Simulation summary

Calculations on a Rh substitutional on In in cubic In2O3 (charge +2, spin 1, on the In site with 6 O at a mean 2.18 Å, about Ci symmetry, nucleus: In with 6 O at 2.10 to 2.27 Å, 3.87 Å from the atom with the most spin, mean of 2 alike) with DD-PBE0 on HSE06 geometries (remark: the isotropic part lacks core polarization) yield an isotropic ¹¹⁵In hyperfine coupling a of -20.6 MHz and an axial ¹¹⁵In hyperfine coupling b (A∥ = a + 2b) of 1.15 MHz.